compound	symmetry	method	result
Ta₄TiC₅	R3̄m	PET-OMat-S (machine-learned potential)	VRH shear modulus G 180.3 GPa; Young's modulus (Voigt–Reuss–Hill average) 450.8 GPa; elastic modulus C11 533.4 GPa; elastic modulus C12 173.0 GPa; elastic modulus C13 199.2 GPa; elastic modulus C33 492.9 GPa
Y₄Pt₄Ga	C2/m	SevenNet-0 (machine-learned potential)	VRH shear modulus G 20.85 GPa; Young's modulus (Voigt–Reuss–Hill average) 58.65 GPa; Poisson's ratio ν_H in the Hill approximation 0.406; isotropic aggregate V_P 3.597 km s⁻¹; v_t (polycrystal) 1.430 km s⁻¹; θ_D from elastic constants 172.6 K
YLuCd2P2O2	P2/m	MACE-MPA-0+D3(BJ) (machine-learned potential)	VRH shear modulus G 44.57 GPa; Young's modulus (Voigt–Reuss–Hill average) 118.4 GPa; Poisson's ratio ν_H in the Hill approximation 0.328; isotropic aggregate V_P 5.055 km s⁻¹; v_t (polycrystal) 2.558 km s⁻¹; θ_D from elastic constants 327.3 K
MoFe₄Au	F4̄3m	MACE-MPA-0 (machine-learned potential)	VRH shear modulus G 94.92 GPa; Young's modulus (Voigt–Reuss–Hill average) 244.0 GPa; elastic modulus C11 294.6 GPa; elastic modulus C12 137.0 GPa; elastic modulus C44 107.5 GPa; Poisson's ratio ν_H in the Hill approximation 0.285